At the PET-MAD-S 1.6 (machine-learned potential) level, LaNi$_2$PC (No. 63) shows a lowest zone-center optical phonon frequency (negative if imaginary) of 102.9 cm^-1.
Experiment gives AlP (F-43m) a zone-centre TO phonon of 54.6 meV (300 K). According to PBEsol, zincblende AlP (remark: without LO-TO splitting) has a highest optical phonon frequency at Γ of 434 cm^-1.
According to r²SCAN, CaPd$_3$Ge (No. 99) has a ρλ figure of merit for c-axis transport of 16.75 10⁻¹⁶ Ω m².
At the r2SCAN+SOC level, Cd$_2$Fe$_3$Si (No. 166) (under biaxial strain of +2.4% in the (0001) plane) shows a total magnetic moment per atom of 1.26 μB per atom.
At the r²SCAN level, Ru$_6$Zn$_2$SiGe$_3$ (No. 107) shows an average volume per atom of 13.3 Å³/atom.
At the HSE06 level, SrCu$_2$ (No. 227) shows a density of electronic states g(E) within roughly 0.2 eV on either side of the Fermi level of 0.471 states/eV per atom.
According to r²SCAN, SrAuGa$_3$ (No. 107) (same cell size and shape as SrNiGa$_3$) has a density of electronic states g(E) within roughly 0.2 eV on either side of the Fermi level of 0.325 states/eV per atom, a directionally averaged bare plasma frequency of 6.041 eV, a bare in-plane plasma frequency ω$_p$,ab of 6.323 eV, an unscreened plasma frequency along c of 5.433 eV, a product of resistivity and electron mean free path, averaged over directions of 12.55 10⁻¹⁶ Ω m² and an in-plane ρλ product of 11.18 10⁻¹⁶ Ω m².
According to DD-PBE0, Li$_2$TlAlSe$_4$ (No. 82) (under biaxial strain of -3% in the (001) plane, other dimensions fixed) has a calculated direct band gap of 2.592 eV.